First-principles data

## alpha-Ti3AlC2
MS2 results
remark: the same as without the splitting, since it is a metal in MS2
ω_max(Γ) with LO-TO splitting: 677 cm-1